Calculated properties

amorphous InGaZnO4 with a low mass density of 5.24 g cm⁻³, In atom (bonded to 6 O at 2.11 to 2.28 Å), defect-free quenched configuration #8 by LAK on r2SCAN geometries (remark: such values missed their lab check, which had only other elements; a learned potential made the glass) → quadrupole coupling C_Q of ¹¹⁵In -148 MHz